Formula & Symmetry & System & Method & Remark & Result & observed \\
\hline
zinc-blende ZnS & - & $\mathrm{C_{i}}$ defect & r2SCAN with HSE06 band edges & a lower state may be missing; the host's gap may be too narrow & transition level above valence band (+1/0) 1.38 eV; transition level below conduction band (+1/0) 1.99 eV; transition level above valence band (0/-1) 2.62 eV; transition level below conduction band (0/-1) 0.76 eV; transition level above valence band (-1/-2) 3.06 eV; transition level below conduction band (-1/-2) 0.32 eV & - \\
diamond cubic Si & - & ($\mathrm{Au_{Si}}$–$\mathrm{C_{i}}$) defect complex, net magnetization 2 μB (q = +1), 1 μB (q = 0) & r2SCAN & the same atoms are lower as another defect; the spin is unsure; this method missed its lab check & transition level above valence band (+1/0) 0.01 eV; transition level below conduction band (+1/0) 0.76 eV & - \\
wurtzite GaN & #186 & ($\mathrm{P_{N}}$–$\mathrm{V_{N}}$) defect complex, net magnetization 1 μB (q = +2), 0 μB (q = +1) & r2SCAN & one charge is never the lowest (negative U); one charge would lose its carrier to a band; this method missed its lab check & transition level above valence band (+2/+1) -0.13 eV; transition level below conduction band (+2/+1) 2.49 eV & - \\
bixbyite In2O3 & Ia-3 & As on O's site, net spin 0 μB at charge +3 and 1 μB at charge +2, in a metastable form at charge +3 & r2SCAN & it has rearranged away from the named sites; one charge is never the lowest (negative U); this method missed its lab check & transition level above valence band (+3/+2) 1.22 eV; transition level below conduction band (+3/+2) 0.45 eV & - \\
Co-for-Zr substitution in a freestanding 1T-phase ZrSe$_{2}$ monolayer & - & - & r2SCAN+rVV10 & such values missed their lab check & transition level above valence band (-1/-2) 0.91 eV; transition level below conduction band (-1/-2) -0.06 eV; transition level relative to the vacuum level (-1/-2) -5.08 eV & - \\
diamond-cubic Ge & #227 & $\mathrm{S_{Ge}}$ defect, minimum-energy configuration at every charge state & DD-r2SCAN & - & transition level above valence band (+1/0) 0.44 eV; pressure coefficient of the transition level's height above the valence band (+1/0) -16 meV/GPa; pressure coefficient of the transition level's depth below the conduction band (+1/0) 65 meV/GPa & Ge (Fd-3m): defect level below the conduction band = 0.3 eV (for S, donor (+/0), substitutional) \\
4H-SiC & P63mc & Ge on Si's site next to O on C's site, in its lowest form at each charge & HSE06 & its two charges lie on unlike sites or axes; not checked against measurements & transition level above valence band (+2/+1) 1.81 eV; pressure coefficient of the transition level's height above the valence band (+2/+1) 12 meV/GPa; pressure coefficient of the transition level's depth below the conduction band (+2/+1) -10 meV/GPa & - \\
ordered Mg$_{0.75}$Cd$_{0.25}$Te & #215 & $\mathrm{Hf_{Cd}}$ defect, ordered alloy & r2SCAN+rVV10 with HSE06 band edges & spin-orbit coupling matters here, and is left out; less sure for a partly filled d or f shell; the host's gap may be too narrow & transition level above valence band (+2/+1) 1.48 eV; transition level below conduction band (+2/+1) 1.27 eV; transition level above valence band (+1/0) 2.29 eV; transition level below conduction band (+1/0) 0.46 eV & - \\
ZrO2 & Pca21 & interstitial Co & DD-RSH-CAM & a lower state may be missing; less sure for a partly filled d or f shell; a charge may not be stable; this method missed its lab check & transition level above valence band (-2/-3) 6.21 eV; transition level below conduction band (-2/-3) 0.27 eV & - \\
monoclinic HfO$_{2}$ & - & ($\mathrm{La_{Hf}}$–$\mathrm{Sn_{Hf}}$) defect complex, minimum-energy configuration at every charge state & DD-r2SCAN & not checked against measurements & transition level above valence band (0/-1) 1.46 eV; pressure coefficient of the transition level's height above the valence band (0/-1) 8 meV/GPa; pressure coefficient of the transition level's depth below the conduction band (0/-1) 0 meV/GPa & - \\
ordered Hf$_{0.5}$Zr$_{0.5}$O$_{2}$ & #7 & ($\mathrm{Sc_{Hf}}$–$\mathrm{H_{i}}$) defect complex, ordered phase of the alloy, minimum-energy defect configuration at each q & DD-r2SCAN & not checked against measurements & transition level above valence band (+1/0) 0.94 eV; pressure coefficient of the transition level's height above the valence band (+1/0) -4 meV/GPa; pressure coefficient of the transition level's depth below the conduction band (+1/0) 17 meV/GPa & - \\
ordered Ga$_{0.75}$Al$_{0.25}$P & #215 & $\mathrm{Nb_{Al}}$ defect, ordered alloy & DD-RSH-CAM & less sure for a partly filled d or f shell; a charge may not be stable & transition level above valence band (+2/+1) 0.20 eV; transition level below conduction band (+2/+1) 2.17 eV; transition level above valence band (0/-1) 2.31 eV; transition level below conduction band (0/-1) 0.06 eV & - \\
ordered GeSe$_{0.25}$S$_{0.75}$ & #2 & $\mathrm{Si_{S}}$ defect, atomically ordered alloy, substitution at the 2i Wyckoff site, 3 neighbouring Ge atoms, average site–Ge distance 2.44 Å & r2SCAN+rVV10 with HSE06 band edges & a charge may not be stable & transition level above valence band (+4/+2) 0.07 eV; transition level below conduction band (+4/+2) 1.55 eV; transition level above valence band (+2/0) 0.28 eV; transition level below conduction band (+2/0) 1.34 eV; transition level above valence band (0/-1) 0.59 eV; transition level below conduction band (0/-1) 1.02 eV & - \\
rutile TiO$_{2}$ & - & $\mathrm{N_{i}}$ defect & HSE06 & a lower state may be missing; a charge may not be stable; the host's gap is unsure; this method missed its lab check & transition level above valence band (+3/-1) 2.16 eV; transition level below conduction band (+3/-1) 1.25 eV & - \\
ferroelectric TaLiO$_{3}$ & - & $\mathrm{Ag_{Ta}}$ defect & G0W0 from r2SCAN + r2SCAN relaxation energies & less sure for a partly filled d or f shell; a charge may not be stable; the host's gap is unsure; not converged with the cell's size; not checked against measurements & transition level above valence band (0/-1) 1.84 eV & - \\
cubic Y2O3 & Ia-3 & Ca on Y's site next to F on O's site, in its lowest form at each charge & DD-r2SCAN & not checked against measurements & transition level above valence band (+1/0) 1.08 eV; pressure coefficient of the transition level's height above the valence band (+1/0) -10 meV/GPa; pressure coefficient of the transition level's depth below the conduction band (+1/0) 40 meV/GPa & - \\
BN & F-43m & interstitial Ag & G0W0 from r2SCAN + r2SCAN relaxation energies & a lower state may be missing; not converged with the cell's size; less sure for a partly filled d or f shell; an unsure finite-size correction; the host's gap may be too narrow; the guest may have taken a host atom's site; not checked against measurements & transition level above valence band (+2/+1) 1.05 eV & - \\
ordered Mg$_{0.5}$Zn$_{0.5}$Se & #115 & $\mathrm{Hf_{Mg}}$ defect, ordered alloy & r2SCAN+rVV10 with HSE06 band edges & spin-orbit coupling matters here, and is left out; less sure for a partly filled d or f shell; the host's gap may be too narrow & transition level above valence band (+2/+1) 1.99 eV; transition level below conduction band (+2/+1) 0.96 eV; transition level above valence band (+1/0) 2.65 eV; transition level below conduction band (+1/0) 0.29 eV & - \\
luzonite Ga$_{0.75}$Al$_{0.25}$As & #215 & $\mathrm{Rh_{Al}}$ defect, ordered alloy & r2SCAN with HSE06 band edges & less sure for a partly filled d or f shell; a lower state may be missing; a charge may not be stable & transition level above valence band (+1/0) 0.65 eV; transition level below conduction band (+1/0) 1.02 eV; transition level above valence band (0/-1) 0.77 eV; transition level below conduction band (0/-1) 0.90 eV & - \\
zircon-type HfSiO$_{4}$ & - & $\mathrm{Mn_{Hf}}$ defect, net magnetization 5 μB (q = +2), 4 μB (q = +1) & DD-r2SCAN & the spin is unsure & transition level above valence band (+2/+1) 0.94 eV; transition level below conduction band (+2/+1) 7.64 eV & - \\
stibnite Sb$_{2}$S$_{3}$ & #62 & $\mathrm{Pd_{Sb}}$ defect, Wyckoff position 4c, coordinated by 5 S at an average distance of 2.70 Å & HSE06 & less sure for a partly filled d or f shell & transition level above valence band (+1/0) 0.22 eV; transition level below conduction band (+1/0) 1.62 eV; transition level above valence band (0/-1) 0.61 eV; transition level below conduction band (0/-1) 1.23 eV; transition level above valence band (-1/-3) 1.34 eV; transition level below conduction band (-1/-3) 0.49 eV & - \\
quartz (SiO$_{2}$) & #154 & ($\mathrm{Ga_{Si}}$–$\mathrm{Mg_{Si}}$) defect complex, minimum-energy configuration at every charge state & r2SCAN & not checked against measurements & transition level above valence band (0/-1) 1.72 eV & - \\
wurtzite BeO & #186 & $\mathrm{Ti_{i}}$ defect & DD-RSH-CAM & a lower state may be missing; less sure for a partly filled d or f shell; the host's gap may be too wide; this method missed its lab check & transition level above valence band (-3/-4) 10.35 eV; transition level below conduction band (-3/-4) 1.31 eV & - \\
alpha-Al$_{2}$O$_{3}$ & #167 & ($\mathrm{Hf_{Al}}$–$\mathrm{H_{i}}$) defect complex, M$_{tot}$ = 1 μ_B at q = -1, M$_{tot}$ = 0 μ_B at q = -2, metastable state at q = -1 & r2SCAN & this method missed its lab check & transition level above valence band (-1/-2) 6.14 eV; transition level below conduction band (-1/-2) 1.01 eV & - \\